Calculations on molybdenum tetraboride [P63/mmc] with PET-OMAD-S (machine-learned potential) yield a Voigt–Reuss–Hill shear modulus of 191.7 GPa, a polycrystalline Young's modulus (Hill) of 461.8 GPa, a single-crystal elastic constant C11 of 449.5 GPa, a single-crystal elastic constant C12 of 104.0 GPa, a single-crystal elastic constant C13 of 124.8 GPa and a single-crystal elastic constant C33 of 835.1 GPa.

With r²SCAN+D3(BJ), we obtain for Sr2Ca2I3Br5 [Cm] a harmonic mean of the directional hole effective masses of 1.014 m0, a maximum zone-centre phonon frequency ω_max of the modelled cell of 210.7 cm^-1 and an alloy formation enthalpy from the P2/m parent compounds SrCaI4 and SrCaBr4 of 3.249 meV per atom.

With OFR2, we obtain for InGa3P3As [R3m] an atomic volume of 21.9 Å³ per atom.

With DFT-PBEsol, we obtain for Sn2TaNbO7 [Cm] (+3% uniaxial strain along [001]) an elastic strain energy of 3.159 meV per atom and a σ (uniaxial, tension positive) of 2.336 GPa.